Relaxed structures from a DFT study of these cases, among others:
- a bilayer of GaSe-type Ga2SSe (Se-Ga-Ga-S from the bottom) on ZrS2 in AbC AccA stacking; sites lettered from the bottom, anions in capitals, strained to a common lattice
- a bilayer of GaSe-type Ga2SSe (Se-Ga-Ga-S from the bottom) on ZrS2 in AbC BaaB stacking; sites lettered from the bottom, anions in capitals, strained to a common lattice
- a bilayer of GaSe-type Ga2SSe (Se-Ga-Ga-S from the bottom) on ZrS2 midway between AbC AccA and AbC BaaB stacking; sites lettered from the bottom, anions in capitals, strained to a common lattice
- a bilayer of GaSe-type Ga2SSe (Se-Ga-Ga-S from the bottom) on ZrS2 in AbC CbbC stacking; sites lettered from the bottom, anions in capitals, strained to a common lattice
- a bilayer of GaSe-type Ga2SSe (Se-Ga-Ga-S from the bottom) on ZrS2 sliding from AbC AccA to AbC BaaB stacking; sites lettered from the bottom, anions in capitals, strained to a common lattice
- a bilayer of GaSe-type Ga2SSe (Se-Ga-Ga-S from the bottom) on ZrS2 with its upper layer shifted 1/6 of the cell's long diagonal from AbC CbbC stacking; sites lettered from the bottom, anions in capitals, strained to a common lattice
- a bilayer of GaSe-type Ga2SSe (Se-Ga-Ga-S from the bottom) on ZrS2 with its upper layer shifted 5/12 of the cell's long diagonal from AbC CbbC stacking; sites lettered from the bottom, anions in capitals, strained to a common lattice
- a bilayer of GaSe-type Ga2SSe (Se-Ga-Ga-S from the bottom) on ZrS2 with its upper layer shifted 7/12 of the cell's long diagonal from AbC CbbC stacking; sites lettered from the bottom, anions in capitals, strained to a common lattice

They can include metastable forms, forms that only their symmetry keeps from distorting, and reference structures, such as a clean host or a free molecule. Many lattices were held, and may come from another functional.

A free-standing sheet (2 Ga, 3 S, 1 Se and 1 Zr atoms), relaxed in r2SCAN+rVV10:
7
Lattice="3.1784 -1.835 0 3.1784 1.835 0 0 0 25" pbc="T T F"
S 0 0 6.859
Zr 2.119 0 8.304
S 4.238 0 9.749
Se 4.238 0 13.465
Ga 2.119 0 14.664
Ga 2.119 0 17.099
S 4.238 0 18.133

A free-standing sheet (2 Ga, 3 S, 1 Se and 1 Zr atoms), relaxed in r2SCAN+rVV10 with the layers' lateral shift held:
7
Lattice="3.1784 -1.835 0 3.1784 1.835 0 0 0 25" pbc="T T F"
S 0.001 0 6.99
Zr 2.121 0 8.435
S 4.235 0 9.881
Se 5.311 0 13.347
Ga 3.189 0 14.546
Ga 3.166 0 16.981
S 5.285 0 18.014

A free-standing sheet (2 Ga, 3 S, 1 Se and 1 Zr atoms), relaxed in r2SCAN+rVV10:
7
Lattice="3.1784 -1.835 0 3.1784 1.835 0 0 0 25" pbc="T T F"
S 0 0 7.136
Zr 2.119 0 8.581
S 4.238 0 10.028
Se 0 0 13.172
Ga 4.238 0 14.371
Ga 4.238 0 16.806
S 0 0 17.839

A free-standing sheet (2 Ga, 3 S, 1 Se and 1 Zr atoms), relaxed in r2SCAN+rVV10 with the layers' lateral shift held:
7
Lattice="3.1784 -1.835 0 3.1784 1.835 0 0 0 25" pbc="T T F"
S 6.356 0 7.111
Zr 2.118 0 8.556
S 4.239 0 10.002
Se 0.521 0 13.208
Ga 4.759 0 14.407
Ga 4.776 0 16.842
S 0.538 0 17.875

A free-standing sheet (2 Ga, 3 S, 1 Se and 1 Zr atoms), relaxed in r2SCAN+rVV10 with the layers' lateral shift held:
7
Lattice="3.1784 -1.835 0 3.1784 1.835 0 0 0 25" pbc="T T F"
S 0 0 7.075
Zr 2.119 0 8.52
S 4.238 0 9.966
Se 1.055 0 13.241
Ga 5.292 0 14.44
Ga 5.302 0 16.875
S 1.064 0 17.908

A free-standing sheet (2 Ga, 3 S, 1 Se and 1 Zr atoms), relaxed in r2SCAN+rVV10 with the layers' lateral shift held:
7
Lattice="3.1784 -1.835 0 3.1784 1.835 0 0 0 25" pbc="T T F"
S 0 0 7.078
Zr 2.12 0 8.523
S 4.237 0 9.969
Se 1.592 0 13.233
Ga 5.828 0 14.431
Ga 5.825 0 16.867
S 1.587 0 17.9

A free-standing sheet (2 Ga, 3 S, 1 Se and 1 Zr atoms), relaxed in r2SCAN+rVV10:
7
Lattice="3.1784 -1.835 0 3.1784 1.835 0 0 0 25" pbc="T T F"
S 0 0 7.088
Zr 2.119 0 8.533
S 4.238 0 9.98
Se 2.119 0 13.208
Ga 0 0 14.407
Ga 0 0 16.842
S 2.119 0 17.875

A free-standing sheet (2 Ga, 3 S, 1 Se and 1 Zr atoms), relaxed in r2SCAN+rVV10 with the layers' lateral shift held:
7
Lattice="3.1784 -1.835 0 3.1784 1.835 0 0 0 25" pbc="T T F"
S -0.001 0 6.977
Zr 2.117 0 8.422
S 4.241 0 9.868
Se 3.166 0 13.356
Ga 1.051 0 14.556
Ga 1.07 0 16.991
S 3.188 0 18.024

A free-standing sheet (2 Ga, 3 S, 1 Se and 1 Zr atoms), relaxed in rev-vdW-DF2:
7
Lattice="3.1836 -1.8381 0 3.1836 1.8381 0 0 0 25" pbc="T T F"
S 0 0 6.882
Zr 2.122 0 8.331
S 4.245 0 9.78
Se 4.245 0 13.383
Ga 2.122 0 14.614
Ga 2.122 0 17.066
S 4.245 0 18.125

A free-standing sheet (2 Ga, 3 S, 1 Se and 1 Zr atoms), relaxed in rev-vdW-DF2 with the layers' lateral shift held:
7
Lattice="3.1836 -1.8381 0 3.1836 1.8381 0 0 0 25" pbc="T T F"
S 0 0 7
Zr 2.125 0 8.448
S 4.242 0 9.898
Se 5.32 0 13.275
Ga 3.194 0 14.507
Ga 3.172 0 16.958
S 5.294 0 18.017

A free-standing sheet (2 Ga, 3 S, 1 Se and 1 Zr atoms), relaxed in rev-vdW-DF2:
7
Lattice="3.1836 -1.8381 0 3.1836 1.8381 0 0 0 25" pbc="T T F"
S 0 0 7.139
Zr 2.122 0 8.587
S 4.245 0 10.04
Se 0 0 13.105
Ga 4.245 0 14.336
Ga 4.245 0 16.788
S 0 0 17.847

A free-standing sheet (2 Ga, 3 S, 1 Se and 1 Zr atoms), relaxed in rev-vdW-DF2 with the layers' lateral shift held:
7
Lattice="3.1836 -1.8381 0 3.1836 1.8381 0 0 0 25" pbc="T T F"
S 6.366 0 7.116
Zr 2.122 0 8.564
S 4.246 0 10.017
Se 0.522 0 13.139
Ga 4.768 0 14.371
Ga 4.783 0 16.822
S 0.539 0 17.881

A free-standing sheet (2 Ga, 3 S, 1 Se and 1 Zr atoms), relaxed in rev-vdW-DF2 with the layers' lateral shift held:
7
Lattice="3.1836 -1.8381 0 3.1836 1.8381 0 0 0 25" pbc="T T F"
S 0 0 7.081
Zr 2.123 0 8.529
S 4.245 0 9.981
Se 1.057 0 13.172
Ga 5.302 0 14.403
Ga 5.31 0 16.855
S 1.065 0 17.914

A free-standing sheet (2 Ga, 3 S, 1 Se and 1 Zr atoms), relaxed in rev-vdW-DF2 with the layers' lateral shift held:
7
Lattice="3.1836 -1.8381 0 3.1836 1.8381 0 0 0 25" pbc="T T F"
S 0 0 7.081
Zr 2.124 0 8.529
S 4.244 0 9.98
Se 1.594 0 13.167
Ga 5.837 0 14.397
Ga 5.836 0 16.849
S 1.591 0 17.908

A free-standing sheet (2 Ga, 3 S, 1 Se and 1 Zr atoms), relaxed in rev-vdW-DF2:
7
Lattice="3.1836 -1.8381 0 3.1836 1.8381 0 0 0 25" pbc="T T F"
S 0 0 7.091
Zr 2.122 0 8.538
S 4.245 0 9.99
Se 2.122 0 13.142
Ga 0 0 14.373
Ga 0 0 16.824
S 2.122 0 17.883

A free-standing sheet (2 Ga, 3 S, 1 Se and 1 Zr atoms), relaxed in rev-vdW-DF2 with the layers' lateral shift held:
7
Lattice="3.1836 -1.8381 0 3.1836 1.8381 0 0 0 25" pbc="T T F"
S 0 0 6.983
Zr 2.12 0 8.432
S 4.247 0 9.882
Se 3.174 0 13.287
Ga 1.055 0 14.519
Ga 1.069 0 16.971
S 3.192 0 18.03

A free-standing sheet (2 Ga, 3 S, 1 Se and 1 Zr atoms), relaxed in optB86b-vdW:
7
Lattice="3.1777 -1.8347 0 3.1777 1.8347 0 0 0 25" pbc="T T F"
S 0 0 6.879
Zr 2.118 0 8.331
S 4.237 0 9.783
Se 4.237 0 13.387
Ga 2.118 0 14.62
Ga 2.118 0 17.068
S 4.237 0 18.128

A free-standing sheet (2 Ga, 3 S, 1 Se and 1 Zr atoms), relaxed in optB86b-vdW with the layers' lateral shift held:
7
Lattice="3.1777 -1.8347 0 3.1777 1.8347 0 0 0 25" pbc="T T F"
S 0 0 6.995
Zr 2.121 0 8.447
S 4.234 0 9.9
Se 5.311 0 13.28
Ga 3.188 0 14.513
Ga 3.165 0 16.961
S 5.284 0 18.021

A free-standing sheet (2 Ga, 3 S, 1 Se and 1 Zr atoms), relaxed in optB86b-vdW:
7
Lattice="3.1777 -1.8347 0 3.1777 1.8347 0 0 0 25" pbc="T T F"
S 0 0 7.136
Zr 2.118 0 8.587
S 4.237 0 10.042
Se 0 0 13.11
Ga 4.237 0 14.342
Ga 4.237 0 16.79
S 0 0 17.85

A free-standing sheet (2 Ga, 3 S, 1 Se and 1 Zr atoms), relaxed in optB86b-vdW with the layers' lateral shift held:
7
Lattice="3.1777 -1.8347 0 3.1777 1.8347 0 0 0 25" pbc="T T F"
S 6.355 0 7.112
Zr 2.118 0 8.563
S 4.238 0 10.018
Se 0.521 0 13.145
Ga 4.759 0 14.378
Ga 4.775 0 16.825
S 0.538 0 17.886

A free-standing sheet (2 Ga, 3 S, 1 Se and 1 Zr atoms), relaxed in optB86b-vdW with the layers' lateral shift held:
7
Lattice="3.1777 -1.8347 0 3.1777 1.8347 0 0 0 25" pbc="T T F"
S 0 0 7.078
Zr 2.119 0 8.529
S 4.237 0 9.984
Se 1.055 0 13.176
Ga 5.292 0 14.409
Ga 5.3 0 16.856
S 1.063 0 17.917

A free-standing sheet (2 Ga, 3 S, 1 Se and 1 Zr atoms), relaxed in optB86b-vdW with the layers' lateral shift held:
7
Lattice="3.1777 -1.8347 0 3.1777 1.8347 0 0 0 25" pbc="T T F"
S 0 0 7.078
Zr 2.12 0 8.529
S 4.236 0 9.984
Se 1.591 0 13.171
Ga 5.826 0 14.403
Ga 5.825 0 16.85
S 1.588 0 17.911

A free-standing sheet (2 Ga, 3 S, 1 Se and 1 Zr atoms), relaxed in optB86b-vdW:
7
Lattice="3.1777 -1.8347 0 3.1777 1.8347 0 0 0 25" pbc="T T F"
S 0 0 7.086
Zr 2.118 0 8.536
S 4.237 0 9.991
Se 2.118 0 13.148
Ga 0 0 14.38
Ga 0 0 16.828
S 2.118 0 17.888

A free-standing sheet (2 Ga, 3 S, 1 Se and 1 Zr atoms), relaxed in optB86b-vdW with the layers' lateral shift held:
7
Lattice="3.1777 -1.8347 0 3.1777 1.8347 0 0 0 25" pbc="T T F"
S 0 0 6.981
Zr 2.116 0 8.432
S 4.24 0 9.886
Se 3.167 0 13.291
Ga 1.052 0 14.524
Ga 1.068 0 16.972
S 3.187 0 18.032

A free-standing sheet (2 Ga, 3 S, 1 Se and 1 Zr atoms), relaxed in LDA:
7
Lattice="3.1297 -1.8069 0 3.1297 1.8069 0 0 0 25" pbc="T T F"
S 0 0 6.983
Zr 2.086 0 8.425
S 4.173 0 9.868
Se 4.173 0 13.375
Ga 2.086 0 14.587
Ga 2.086 0 16.994
S 4.173 0 18.037

A free-standing sheet (2 Ga, 3 S, 1 Se and 1 Zr atoms), relaxed in LDA with the layers' lateral shift held:
7
Lattice="3.1297 -1.8069 0 3.1297 1.8069 0 0 0 25" pbc="T T F"
S 0 0 7.109
Zr 2.088 0 8.55
S 4.171 0 9.995
Se 5.227 0 13.261
Ga 3.138 0 14.474
Ga 3.12 0 16.881
S 5.207 0 17.924

A free-standing sheet (2 Ga, 3 S, 1 Se and 1 Zr atoms), relaxed in LDA:
7
Lattice="3.1297 -1.8069 0 3.1297 1.8069 0 0 0 25" pbc="T T F"
S 0 0 7.269
Zr 2.086 0 8.709
S 4.173 0 10.158
Se 0 0 13.078
Ga 4.173 0 14.291
Ga 4.173 0 16.697
S 0 0 17.741

A free-standing sheet (2 Ga, 3 S, 1 Se and 1 Zr atoms), relaxed in LDA with the layers' lateral shift held:
7
Lattice="3.1297 -1.8069 0 3.1297 1.8069 0 0 0 25" pbc="T T F"
S -0.001 0 7.24
Zr 2.086 0 8.68
S 4.174 0 10.129
Se 0.513 0 13.116
Ga 4.687 0 14.329
Ga 4.703 0 16.736
S 0.53 0 17.779

A free-standing sheet (2 Ga, 3 S, 1 Se and 1 Zr atoms), relaxed in LDA with the layers' lateral shift held:
7
Lattice="3.1297 -1.8069 0 3.1297 1.8069 0 0 0 25" pbc="T T F"
S 0 0 7.2
Zr 2.087 0 8.64
S 4.173 0 10.087
Se 1.038 0 13.152
Ga 5.211 0 14.365
Ga 5.221 0 16.772
S 1.048 0 17.815

A free-standing sheet (2 Ga, 3 S, 1 Se and 1 Zr atoms), relaxed in LDA with the layers' lateral shift held:
7
Lattice="3.1297 -1.8069 0 3.1297 1.8069 0 0 0 25" pbc="T T F"
S 0 0 7.195
Zr 2.087 0 8.635
S 4.173 0 10.082
Se 1.565 0 13.151
Ga 5.737 0 14.363
Ga 5.739 0 16.77
S 1.565 0 17.813

A free-standing sheet (2 Ga, 3 S, 1 Se and 1 Zr atoms), relaxed in LDA:
7
Lattice="3.1297 -1.8069 0 3.1297 1.8069 0 0 0 25" pbc="T T F"
S 0 0 7.202
Zr 2.086 0 8.641
S 4.173 0 10.089
Se 2.086 0 13.129
Ga 0 0 14.341
Ga 0 0 16.748
S 2.086 0 17.791

A free-standing sheet (2 Ga, 3 S, 1 Se and 1 Zr atoms), relaxed in LDA with the layers' lateral shift held:
7
Lattice="3.1297 -1.8069 0 3.1297 1.8069 0 0 0 25" pbc="T T F"
S 0 0 7.091
Zr 2.085 0 8.532
S 4.174 0 9.977
Se 3.124 0 13.275
Ga 1.039 0 14.488
Ga 1.048 0 16.894
S 3.135 0 17.938

A free-standing sheet (2 Ga, 3 S, 1 Se and 1 Zr atoms), relaxed in r2SCAN+rVV10 with the layers' lateral shift held:
7
Lattice="3.1784 -1.835 0 3.1784 1.835 0 0 0 25" pbc="T T F"
S 3.178 1.834 7.035
Zr 2.119 -0.002 8.48
S 4.238 0.003 9.926
Se 1.058 0.447 13.286
Ga 5.294 0.451 14.485
Ga 5.299 0.468 16.92
S 1.062 0.468 17.954
